Simulation summary

formula & symmetry & system & method & remark & result \\
\hline
ordered Sc$_{0.75}$In$_{0.25}$N & C2/m, no. 12 & +0.75% biaxial strain in the (001) plane & PBE & without LO-TO splitting & highest Γ-point phonon frequency 589 cm⁻¹ \\
SmSbTe & P4/nmm & - & PBE & - & net spin moment 1.80 μB per atom \\
Na$_6$Ti$_2$CrF$_{18}$ & P321, no. 150 & - & r2SCAN & - & maximum local spin moment 1.950 μ_B \\
HfZrMo$_4$N$_6$ & P312, no. 149 & - & PET-OMAD-S (machine-learned potential) & - & elastic constant C$_{44}$ 228.2 GPa; ν$_H$ 0.256; aggregate compressional wave velocity V$_P$ 7.469 km/s; aggregate shear-wave velocity V$_S$ 4.277 km/s; Debye temperature derived from elastic moduli 647.5 K \\